DFT results

Al8SbAs7 (F-43m), Mn on Al's site, an ordered alloy, on the 16e site with 3 As + 1 Sb neighbours at a mean 2.49 Å | r²SCAN | Bader charge on Mn for defect charge state q = 0 0.88 e | Bader charge on Mn for defect charge state q = -1 0.89 e
(10-14)-oriented MnCl2 surface, top Mn atom (originally bonded to 5 Cl) carrying 1 en (en = ethylenediamine), surface area of 1.58 nm² per cell | r2SCAN+rVV10 | Bader atomic charge of Mn 1.43 e | combined Bader charge of the ligands 0.15 e | outward relaxation of the Mn atom 0.19 angstrom | shortest Mn-surface bond distance, d_min 2.42 angstrom | residual coordination number of the Mn atom to the surface 5
monoclinic arsenic(III) selenide, Mn interstitial (Mn_i) | r2SCAN+rVV10 | Bader charge on Mn for defect charge state q = +2 1.17 e | Bader charge on Mn for defect charge state q = -1 0.88 e | Bader charge on Mn for defect charge state q = -2 0.91 e